{"compound": "a 3-atom Cu cluster on hydroxylated monoclinic HfO2(-111), with 2.3 terminal OH and 2.3 bridging OH per nm²", "system": "lowest flat-lying form", "method": "r2SCAN+rVV10", "shortest Cu-Cu distance in the cluster [Å]": 2.31, "d_min(O_surf) [Å]": 1.94, "cluster charge by Bader (QTAIM) partitioning [e]": 0.28, "Hirshfeld-partitioned net spin moment on the supported cluster [μB]": 0.5, "adhesion energy relative to the free cluster frozen in its supported geometry (positive = bound) [eV]": 3.51}
{"compound": "adsorbed copper cluster of 2 atoms on clean RuAl(110)", "system": "lowest-energy non-flat-lying structure", "method": "GGA-PBEsol", "shortest Cu-Cu distance in the cluster [Å]": 2.22, "d_min(Ru_surf) [Å]": 2.42, "cluster charge by Bader (QTAIM) partitioning [e]": -0.17, "Hirshfeld-partitioned net spin moment on the supported cluster [μB]": 0.0, "adhesion energy relative to the free cluster frozen in its supported geometry (positive = bound) [eV]": 2.80}